Q: What does vdW-DF-cx give for W2TiMoTe8 (P3m1, No. 156) (remark: doubtful: it includes the strain energy of another functional's geometry)?
A: The formation energy is -0.18 eV per atom.

Task: estimate the MACE-MPA-0 (machine-learned potential) result for Sc2Pd3ZnSi4 (P-4m2).
Answer: formation energy -0.68 eV per atom

Task: estimate the DFT-LDA result for RuSi (ruthenium monosilicide) (P4/nmm, No. 129) (remark: doubtful: it includes the strain energy of another functional's geometry).
Answer: formation energy -0.51 eV per atom
As measured, RuSi (phase not stated) has a formation enthalpy of -67 kJ/mol, or -0.347 eV/atom (298 K).

Task: estimate the MACE-MPA-0 (machine-learned potential) result for Mg3SiO (Imma, No. 74) (remark: doubtful).
Answer: formation energy -1.03 eV per atom

Q: What does rev-vdW-DF2 give for In2CF2 (R-3m, No. 166)?
A: The formation energy is -0.81 eV per atom.

Q: What does hybrid DFT (HSE06) give for TaNb2Si3Ge3 (C2, No. 5)?
A: The formation energy is -0.46 eV per atom.

Q: What does LAK give for Sc2HfN3 (P-3m1, No. 164) (remark: doubtful: it includes the strain energy of another functional's geometry)?
A: The formation energy is -2.07 eV per atom.

Q: What does DFT (PBEsol) give for NbNi2Si2 (I4/mmm, No. 139)?
A: The formation energy is -0.66 eV per atom.

Q: What does DFT (r2SCAN) give for Au2HPSe4 (P1, No. 1)?
A: The formation energy is -0.04 eV per atom.

Task: estimate the DFT (PBEsol) result for Zr6CrAs2 (P-62m, No. 189).
Answer: formation energy -0.64 eV per atom

Task: estimate the DFT (PBEsol) result for Ti4FeCu3 (P4/mmm, No. 123).
Answer: formation energy -0.15 eV per atom

Q: What does r²SCAN+rVV10 give for SnSTe (Pm, No. 6) (Pm order with 43% unlike pairs)?
A: The formation energy is -0.30 eV per atom.